DFT results

triclinic CuFeP2O7 [P1] by r²SCAN+U => electrons per atom (filled shells, O 2p) 4.9, band centre from the valence band top (filled shells, O 2p) -5.00 eV
tetragonal V2Pt9In [P4/mmm] by r2SCAN => electrons per atom (filled shells, In 5p) 2.1, band centre from the Fermi level (filled shells, In 5p) -4.89 eV
tetragonal Nb2Ge [I4/mcm] by r2SCAN => electrons per atom (filled shells, Nb 4d) 4.3, band centre from the Fermi level (filled shells, Nb 4d) -2.30 eV, electrons per atom (filled shells, Ge 4s) 1.2, band centre from the Fermi level (filled shells, Ge 4s) -9.89 eV, electrons per atom (filled shells, Ge 4p) 2.8, band centre from the Fermi level (filled shells, Ge 4p) -4.01 eV
GdPtSb [F-43m] by r2SCAN => electrons per atom (filled shells, Gd 5d) 2.2, band centre from the valence band top (filled shells, Gd 5d) -2.97 eV, electrons per atom (filled shells, Gd 4f) 7.1, band centre from the valence band top (filled shells, Gd 4f) -5.25 eV, electrons per atom (filled shells, Pt 5d) 9.0, band centre from the valence band top (filled shells, Pt 5d) -3.67 eV
tetragonal PdIn4Ga [I41/amd] by r2SCAN => electrons per atom (filled shells, Ga 4s) 1.1, band centre from the Fermi level (filled shells, Ga 4s) -6.51 eV, electrons per atom (filled shells, Ga 4p) 2.3, band centre from the Fermi level (filled shells, Ga 4p) -3.55 eV
triclinic C12H15NOS [P-1] by r²SCAN+rVV10 => electrons per atom (filled shells, N 2p) 3.7, band centre from the valence band top (filled shells, N 2p) -6.43 eV, electrons per atom (filled shells, S 3p) 3.9, band centre from the valence band top (filled shells, S 3p) -3.11 eV
tetragonal CaPd12Sn3 [P4/mmm] by r2SCAN => electrons per atom (filled shells, Pd 4d) 9.4, band centre from the Fermi level (filled shells, Pd 4d) -2.53 eV, electrons per atom (filled shells, Sn 5s) 1.4, band centre from the Fermi level (filled shells, Sn 5s) -7.40 eV, electrons per atom (filled shells, Sn 5p) 2.3, band centre from the Fermi level (filled shells, Sn 5p) -4.22 eV
hexagonal ScCuIn [P-62m] by r2SCAN => electrons per atom (filled shells, Sc 3d) 1.9, band centre from the Fermi level (filled shells, Sc 3d) -1.81 eV, electrons per atom (filled shells, Cu 3d) 9.7, band centre from the Fermi level (filled shells, Cu 3d) -3.44 eV, electrons per atom (filled shells, In 5s) 1.2, band centre from the Fermi level (filled shells, In 5s) -6.09 eV
cubic BaRhSn [P213] by r2SCAN => electrons per atom (filled shells, Ba 5p) 6.0, band centre from the Fermi level (filled shells, Ba 5p) -13.74 eV, electrons per atom (filled shells, Rh 4d) 8.7, band centre from the Fermi level (filled shells, Rh 4d) -1.94 eV, electrons per atom (filled shells, Sn 5s) 1.6, band centre from the Fermi level (filled shells, Sn 5s) -7.41 eV
rhombohedral SmBiNi2O6 [R3] by r²SCAN+U => electrons per atom (filled shells, Sm 5d) 1.2, band centre from the valence band top (filled shells, Sm 5d) -3.22 eV, electrons per atom (filled shells, Bi 6s) 1.1, band centre from the valence band top (filled shells, Bi 6s) -9.21 eV, electrons per atom (filled shells, Bi 6p) 1.1, band centre from the valence band top (filled shells, Bi 6p) -4.44 eV
monoclinic BaYbCo4O7 [Cc] by r²SCAN+U => electrons per atom (filled shells, Ba 5p) 5.9, band centre from the valence band top (filled shells, Ba 5p) -12.05 eV, electrons per atom (filled shells, Yb 5d) 1.2, band centre from the valence band top (filled shells, Yb 5d) -3.79 eV, electrons per atom (filled shells, Yb 4f) 13.1, band centre from the valence band top (filled shells, Yb 4f) -1.59 eV
orthorhombic Ca3Ag6Ga5 [Pmmn] by r2SCAN => electrons per atom (filled shells, Ag 4d) 9.8, band centre from the Fermi level (filled shells, Ag 4d) -5.24 eV, electrons per atom (filled shells, Ga 4s) 1.4, band centre from the Fermi level (filled shells, Ga 4s) -6.32 eV, electrons per atom (filled shells, Ga 4p) 2.7, band centre from the Fermi level (filled shells, Ga 4p) -2.58 eV
orthorhombic Tl2MnBr3F [Immm] by r²SCAN+U+rVV10 => electrons per atom (filled shells, Br 4p) 5.4, band centre from the valence band top (filled shells, Br 4p) -2.05 eV, electrons per atom (filled shells, F 2p) 5.7, band centre from the valence band top (filled shells, F 2p) -4.07 eV
C5H5CoN5O3 [P-1] by r²SCAN+rVV10 => electrons per atom (filled shells, N 2p) 3.2, band centre from the valence band top (filled shells, N 2p) -5.48 eV, electrons per atom (filled shells, H 1s) 0.5, band centre from the valence band top (filled shells, H 1s) -7.57 eV
Y4AlSn3 [Pmm2] by r2SCAN => electrons per atom (filled shells, Y 4d) 2.1, band centre from the Fermi level (filled shells, Y 4d) -1.73 eV, electrons per atom (filled shells, Al 3p) 2.3, band centre from the Fermi level (filled shells, Al 3p) -1.97 eV, electrons per atom (filled shells, Sn 5s) 1.3, band centre from the Fermi level (filled shells, Sn 5s) -7.74 eV
hexagonal Ti2RhPtGa2 [P-6m2] by r2SCAN => electrons per atom (filled shells, Ga 4s) 1.2, band centre from the Fermi level (filled shells, Ga 4s) -7.41 eV, electrons per atom (filled shells, Ga 4p) 2.5, band centre from the Fermi level (filled shells, Ga 4p) -3.51 eV
orthorhombic MnAg2Zn4 [Cmmm] by r2SCAN => electrons per atom (filled shells, Mn 3d) 5.7, band centre from the Fermi level (filled shells, Mn 3d) -3.18 eV, electrons per atom (filled shells, Ag 4d) 9.9, band centre from the Fermi level (filled shells, Ag 4d) -5.05 eV, electrons per atom (filled shells, Zn 3d) 10, band centre from the Fermi level (filled shells, Zn 3d) -7.83 eV
orthorhombic Sr3Ga2SnSi [Imm2] by r2SCAN => electrons per atom (filled shells, Ga 4s) 1.2, band centre from the Fermi level (filled shells, Ga 4s) -6.91 eV, electrons per atom (filled shells, Ga 4p) 2.6, band centre from the Fermi level (filled shells, Ga 4p) -2.75 eV, electrons per atom (filled shells, Sn 5s) 1.4, band centre from the Fermi level (filled shells, Sn 5s) -7.40 eV
monoclinic Pr4Ga2O9 [P21/c] by r2SCAN => electrons per atom (filled shells, Pr 5d) 1.2, band centre from the valence band top (filled shells, Pr 5d) -1.83 eV, electrons per atom (filled shells, Ga 4s) 0.5, band centre from the valence band top (filled shells, Ga 4s) -4.89 eV, electrons per atom (filled shells, Ga 4p) 0.8, band centre from the valence band top (filled shells, Ga 4p) -2.68 eV
Zr6PtGa [Pm-3] by r2SCAN => electrons per atom (filled shells, Ga 4p) 2.5, band centre from the Fermi level (filled shells, Ga 4p) -2.16 eV
orthorhombic CsMoSbO6 [Ima2] by r2SCAN => electrons per atom (filled shells, Sb 5p) 1.0, band centre from the valence band top (filled shells, Sb 5p) -4.68 eV, electrons per atom (filled shells, O 2p) 4.9, band centre from the valence band top (filled shells, O 2p) -2.22 eV
tetragonal Zr5Co4Ni [P4/mmm] by r2SCAN => electrons per atom (filled shells, Zr 4d) 3.2, band centre from the Fermi level (filled shells, Zr 4d) -2.44 eV, electrons per atom (filled shells, Co 3d) 7.7, band centre from the Fermi level (filled shells, Co 3d) -2.50 eV, electrons per atom (filled shells, Ni 3d) 8.8, band centre from the Fermi level (filled shells, Ni 3d) -2.29 eV
monoclinic BaCuAsSe3 [P21/m] by r²SCAN+rVV10 => electrons per atom (filled shells, As 4p) 2.6, electrons per atom (filled shells, Se 4p) 4.8, band centre from the valence band top (filled shells, Se 4p) -3.28 eV
tetragonal Ru2FeGa [P4/mmm] by r2SCAN => electrons per atom (filled shells, Ga 4p) 2.2, band centre from the Fermi level (filled shells, Ga 4p) -3.81 eV